Computed values

Compound & System & Theory & Remark & Log10 of the Eyring rate per bond in s⁻¹ (80 °C, 1 mol/L of etchant) & Log10 of the Eyring rate per bond in s⁻¹ (160 °C, 1 mol/L of etchant) \\
\hline
aqueous cleavage of the Si-Cl bond of Si(OSiH3)2(OH)-Cl (a cluster model of SiO2 with leftover Cl) by acid hydrolysis with H3O⁺ & 3 additional explicit water molecules, 1 M etchant, associative mechanism & r²SCAN-D4/SMD//B3LYP-D4 & this method missed its lab check; the change with temperature is unreliable; probably too high, as the hydronium must stay beside the bond & 1.4 & 1.5 \\